crystal  case  method  remark  q (E_VBM ≤ E_F ≤ E_CBM, In0.5Ga0.5As) [e]
an As vacancy near the interface of pseudomorphic In0.5Ga0.5As on InP(001)  6.6 Å into the In0.5Ga0.5As from interface 1, at a site bonded to 2 Ga + 2 In  r²SCAN  one site in one model; shallow levels aren't counted  1
O vacancy with added NH near the interface of Al2O3 on cation-terminated In0.5Ga0.5As(001)  0.1 Å into the In0.5Ga0.5As from interface 1, the upper cation-terminated (001) face of In0.5Ga0.5As against Al2O3  HSE06  one site in one model; shallow levels aren't counted; includes a wider rearrangement of the stack  0.00